Computed values

low-density amorphous InGaZnO4 (5.53 g/cm³), In atom (neighbours O at 2.07, 2.09, 2.13, 2.14 and 2.24 Å; nearest metal In at 3.01 Å; 5.65 Å from the defect) at an O vacancy (charge +1; the missing O was bonded to 3 In; nearest metals In at 1.9 Å, In at 2.0 Å, In at 2.6 Å, Ga at 2.9 Å and In at 3.1 Å) by LAK on r²SCAN geometries (remark: a learned potential made the glass; this form is never the stable one in HSE06) => s-orbital spin population in the atom's PAW sphere 0.001 electrons, on-site p spin magnetisation within the PAW radius 0.000 electrons, d spin density integrated over the atom's PAW sphere 0.001 electrons